DFT results

compound & symmetry & case & functional & remark & result \\
\hline
TiCo2Al5 & I4/mmm & Ni substituting for Co, 1 in 8 & LDA & doubtful: it includes the strain energy of another functional's geometry & ΔE_sub -0.14 eV \\
stannite-type SnHgCu2Se4 & - & Bi-on-Sn substitution, site fraction 1/5 & rev-vdW-DF2 & doubtful: it includes the strain energy of another functional's geometry & ΔE_sub 0.75 eV \\
Pd2Rh5Ru & I4/mmm & - & HSE06 & - & N(E) within ~0.4 eV of EF 0.965 states/eV per atom \\
manganese silicon telluride & P-31c & neutral vacancy on the Te sublattice, 44-atom supercell, referenced to the pure elements & GAM & not the ground state; doubtful: it includes the strain energy of another functional's geometry & defect formation energy 1.30 eV \\
α-SrCN2 & Pnma & Pb substituting for Sr, 1 in 8 & PET-MAD-S 1.6 (machine-learned potential) & - & ΔE_sub 4.10 eV \\
RuPdF6 & R-3 & Os-on-Ru substitution, site fraction 1/4 & LDA & doubtful: the cells may be in different spin or electronic states, so their differences needn't come from the stated change & N(E) within ~0.4 eV of EF 0.748 states/eV per atom; spin polarization around the Fermi energy -16.38 %; cell spin magnetic moment 3.792 Bohr magnetons \\
Al3Ga2PAs4 & Imm2 & neutral Al on the As site (site 2 of 4), periodic cell with 30 atoms & HSE06 & doubtful: a hybrid seldom loses a moment, so this one has probably kept a false state from its start & calculated widest band gap in the vicinity of the Fermi level 1.051 eV; calculated ε(lowest unoccupied) − ε(highest occupied) 0.000 eV; cell spin magnetic moment 0.000 Bohr magnetons; largest on-site spin moment 0.000 Bohr magnetons \\
GaAl3Ni10Mn2 & Amm2 & - & MACE-MPA-0 (machine-learned potential) & - & bulk elastic modulus 160 GPa \\
CeCuOTe & P4/nmm & - & PBEsol & - & largest on-site spin moment 0.897 Bohr magnetons \\
AuKRbSb & P2_1/m & neutral vacancy on the Rb sublattice, periodic cell with 32 atoms & LDA & doubtful: the moment doesn't fit the electron count, so bands are partly filled on this k-mesh & cell spin magnetic moment 0.745 Bohr magnetons; largest on-site spin moment 0.046 Bohr magnetons \\
Sn3WS5Se3 & Cm & neutral W self-interstitial, periodic cell with 24 atoms & HSE06 & - & N(E) within ~0.4 eV of EF 0.245 states/eV per atom \\
t-hafnium oxide & - & Fe-on-Hf substitution, site fraction 1/16 & HSE06 & - & ΔE_sub 8.06 eV \\